Simulation summary

[hybrid DFT (HSE06)] K4ZnP2 (R-3m, #166): theoretical direct gap E_g^dir = 1.76 eV, theoretical fundamental gap including spin–orbit effects = 1.69 eV
[DFT (r2SCAN)] CaAu2Ge (Cmcm, #63): density of states at the Fermi energy = 0.33 per eV per atom
[r²SCAN+rVV10] CdGeBi2 (I-42d, #122): average QTAIM atomic volume of Cd = 28.7 Å3, average QTAIM atomic volume of Ge = 27.5 Å3, average QTAIM atomic volume of Bi = 40.3 Å3
[r²SCAN + SOC] CoRh4Ga5 (P4/mmm): local orbital moment on Co for spin quantisation along the c axis = 0.028 μB, m_orb(Co) for M ∥ a = 0.039 μB
[r²SCAN+rVV10] Rb2Sn3Br8 (C2/m, #12): effective electron mass in the b direction = 0.42 m_0, electron effective mass along the c axis = 0.55 m_0, effective mass of electrons normal to the (100) plane = 1.4 m_0
[DFT (r2SCAN)] Sr3Ir2O9 (R-3c, #167): total magnetic moment per atom = 0.0 μ_B/atom
[DFT (r2SCAN)] Mg4Pd15Sb (P4/mmm, #123): enthalpy of formation = -0.5 eV atom⁻¹
[r²SCAN+rVV10] YSb2 (Cmce, #64): spectral position of the reflectivity minimum = 470 nm, reflectance at the dip minimum = 42 %